{"formula": "F on O's site in amorphous InGaZnO4", "case": "at an O site originally bonded to Ga at 1.84 Å, Zn at 1.96 Å, In at 2.19 Å", "xc": "HSE06 (relaxed in HSE06)", "remark": "a learned potential made the glass; not checked against measurements; one site in one model", "(-/+) level's depth below the conduction band minimum [eV]": -1.24}